gaseous GeH(OH)⁻, doublet, anion of: hydrido(hydroxo)germanium by ωB97X-D3(BJ) => Ge Hirshfeld charge -0.46 e, Hirshfeld (stockholder) charge of the terminal H directly attached to the central Ge -0.20 e, Hirshfeld charge on the OH ligand -0.35 e, unpaired spin population on germanium from Hirshfeld analysis 0.88, spin population (Hirshfeld) of the terminal hydrogen attached to the central germanium 0.04, integrated spin density on the OH ligand (Hirshfeld partitioning) 0.08
gaseous GeH2I2⁺, doublet, rearranged, cation of: diiodogermane by ωB97X-D3(BJ) => Ge Hirshfeld charge 0.40 e, Hirshfeld charge per H atom 0.02 e, Hirshfeld charge per I atom 0.28 e, unpaired spin population on germanium from Hirshfeld analysis 0.01, Hirshfeld spin on each H 0.00, Hirshfeld spin on each I 0.50
gaseous GeHBr3, name: tribromogermane by ωB97X-D3(BJ) => Ge Hirshfeld charge 0.33 e, H Hirshfeld charge -0.02 e, Hirshfeld charge per Br atom -0.10 e
gaseous GeS, name: germanium monosulfide by ωB97X-D3(BJ) => Ge Hirshfeld charge 0.28 e, S Hirshfeld charge -0.28 e
gaseous GeCl3(NMe2)⁻, doublet, anion of: trichloro(dimethylamino)germane by ωB97X-D3(BJ) => Ge Hirshfeld charge 0.28 e, minimum Hirshfeld charge on a single Cl atom -0.37 e, max. Hirshfeld charge on one Cl atom -0.26 e, partial charge of the N(CH₃)₂ ligand by Hirshfeld partitioning -0.28 e, unpaired spin population on germanium from Hirshfeld analysis 0.44, least positive Hirshfeld spin population of any chlorine atom 0.08
gaseous GeClI, name: chloroiodogermylene by ωB97X-D3(BJ) => Ge Hirshfeld charge 0.32 e, Cl Hirshfeld charge -0.18 e, I Hirshfeld charge -0.14 e
gaseous GeH2(NHMe2), name: (dimethylamine)dihydridogermanium by ωB97X-D3(BJ) => Ge Hirshfeld charge -0.05 e, Hirshfeld atomic charge of each terminal H bound to the Ge centre -0.13 e, Hirshfeld charge on the dimethylamine ligand 0.31 e
gaseous Ge(SH)4⁺, doublet, cation of: tetrakis(sulfanyl)germane by ωB97X-D3(BJ) => Ge Hirshfeld charge 0.35 e, least positive Hirshfeld charge on one sulfanyl ligand 0.09 e, most positive Hirshfeld charge on one sulfanyl ligand 0.23 e, unpaired spin population on germanium from Hirshfeld analysis 0.01, lowest Hirshfeld spin population on one sulfanyl ligand 0.00, highest Hirshfeld spin population on one sulfanyl ligand 0.50